compound & space group & system & functional & remark & ionisation energy [eV] \\
\hline
Sc₄C₂SSe (112̄0) & P6̄m2, hexagonal & t_film = 8.6 Å & r2SCAN meta-GGA & - & 4.36 \\
Y₂O₂BrI & P4mm, tetragonal & atomically thin sheet, 2-layer stack & HSE06+D3 & doubtful & 6.80 \\
KZnP (112̄0) & P6̄m2, hexagonal & t_film = 10.1 Å & GGA-PBEsol & - & 3.66 \\
Mg₂Zn₃Se₂Te₃ (112̄0) & R3m, rhombohedral & t_film = 8.5 Å & r2SCAN meta-GGA & - & 5.69 \\